compound & case & theory & remark & Hf 4f7/2 binding energy shift relative to the substrate peak [eV] & Hf 4f7/2 XPS shift due to initial-state effects, measured from the substrate's own peak [eV] & core-hole screening contribution to the Hf 4f7/2 BE shift relative to the substrate signal [eV] \\
\hline
monoclinic HfO2 (-111) surface after fluorination (18.3 × 10¹⁴ F atoms/cm²) & surface Hf atom (bonded to 3 O and 4 F, and to F of the adsorbate; 2.2 Å below the adsorbate-free surface's top heavy atom) beside intact adsorbed MoF6, coverage 0.76 per nm² & r2SCAN ΔSCF on r2SCAN+rVV10 geometries & its lab check passed, but had no case like this; the surface is metastable, as it has a lower form; a bond of the surface opens; less sure for a transition metal in a compound & 1.09 & 0.83 & 0.26 \\